DFT results

The neutral point defect N_i in TaWMo2 (Imm2) (36-atom simulation cell, with respect to the elemental phases) was studied in PBEsol, where its formation energy equals -0.12 eV.
The neutral point defect Vac_As in AsP (P3m1) (36-site supercell, μ_As at the As-rich limit) was studied in HSE06+D3(BJ) (remark: doubtful: it includes the strain energy of another functional's geometry), where its formation energy equals 2.85 eV.
A neutral Ni vacancy (site 2 of 2) in Ni6InSb (P-6m2) (24-atom cell, from the pure elements) was studied in PET-OMat-S (machine-learned potential), where its formation energy equals 0.71 eV.
The neutral point defect Vac_H (next to 9 H and 3 Lu) in LuH3 (P-3c1) (24-site supercell, μ_H at the H-rich limit) was studied in PBEsol, where its formation energy equals 1.19 eV.
The neutral point defect Vac_Zn in SrCa2Zn2Ga2 (R-3m) (28-atom simulation cell, with respect to the elemental phases) was studied in r2SCAN, where its formation energy equals 1.22 eV.
Within PET-OMat-S+D3(BJ) (machine-learned potential), the neutral point defect Ag_i in ZrPdSi (Pnma) (24-atom simulation cell, with respect to the elemental phases) is found to have a formation energy of 6.08 eV.
A neutral Nb vacancy in ZrTa2NbN4 (P-6m2) (32-atom cell, from the pure elements) was studied in PET-OMAD-S (machine-learned potential), where its formation energy equals 1.62 eV.
Within PBEsol+D3, the neutral point defect Ag_i in Ag2SnSiTe4 (Fmm2) (32-atom simulation cell, with respect to the elemental phases) (remark: doubtful: it includes the strain energy of another functional's geometry) is found to have a formation energy of 0.87 eV.